In₄Al₂N₃Sb₃ (space group P3m1, No. 156) by HSE06 (remark: doubtful: it includes the strain energy of another functional's geometry) => formation enthalpy 0.14 eV per atom
Ti2TaAl5 (space group Pmmm) by LDA => formation enthalpy -0.39 eV per atom
LiCuInAlTe₄ (space group I4̄, No. 82) by MS2 (remark: doubtful: it includes the strain energy of another functional's geometry) => formation enthalpy -0.49 eV per atom
InGa₂P₂Sb (space group Imm2, No. 44) by HSE06 => formation enthalpy -0.30 eV per atom
Sr₅MgSe₄S₂ (space group C2/m, No. 12) by PBEsol => formation enthalpy -1.94 eV per atom
AgCu₄In (space group F4̄3m, No. 216) by BEEF-vdW => formation enthalpy 0.01 eV per atom
CoAgTe₄ (space group P2/m, No. 10) by BLYP => formation enthalpy -0.05 eV per atom
PdAuAgSn (space group I-4m2) by LDA => formation enthalpy -0.22 eV per atom
Cs₂MgPbCl₆ (space group Fm3̄m, No. 225) by r²SCAN => formation enthalpy -2.01 eV per atom
Rb2I2BrCl (space group P-1), 2 + 2 superlattice by N12 (remark: doubtful: it includes the strain energy of another functional's geometry) => formation enthalpy -1.21 eV per atom
ordered Al₀.₅Sc₀.₅N (space group C2/m, No. 12) by HSE06 => formation enthalpy -1.58 eV per atom
La₂Lu₄CuAg (space group I4mm, No. 107) by optPBE-vdW => formation enthalpy -0.08 eV per atom
InAl₂N₃ (space group P3m1, No. 156) by PBEsol => formation enthalpy -0.88 eV per atom
LiHfNO (space group Pmmn, No. 59) by SevenNet-l3i5+D3(BJ) (machine-learned potential) => formation enthalpy -2.31 eV per atom
HfZr3N4 (space group Pm-3m) by PET-OMat-S (machine-learned potential) => formation enthalpy -1.81 eV per atom
D019 trititanium aluminide by RPA@r²SCAN => formation enthalpy -0.28 eV per atom [experiment: formation enthalpy -101.2 kJ/mol (from fcc Al and alpha-Ti)]
Mg₆InSn (space group P4/mmm, No. 123) by r²SCAN => formation enthalpy -0.12 eV per atom
HfRhPtAl (space group I-4m2) by r²SCAN => formation enthalpy -1.08 eV per atom
TiNi₄ (space group I4/m, No. 87) by SevenNet-l3i5 (machine-learned potential) => formation enthalpy -0.41 eV per atom
La₄Se₃SAt₄ (space group Cm, No. 8) by LDA (remark: doubtful: it includes the strain energy of another functional's geometry) => formation enthalpy -1.83 eV per atom
Sr₂Sc₂O₅ (space group C2/m, No. 12) by HSE06 => formation enthalpy -3.26 eV per atom
barium thioaluminate (space group I422, No. 97) by MACE-MPA-0+D3(BJ) (machine-learned potential) => formation enthalpy -1.59 eV per atom
InGaAl₄P₂Bi₄ (space group Cm, No. 8) by MS0 (remark: doubtful: the cell isn't fully relaxed) => formation enthalpy -0.13 eV per atom
TiCu2Al2 (space group I4/mmm) by rev-vdW-DF2 => formation enthalpy -0.15 eV per atom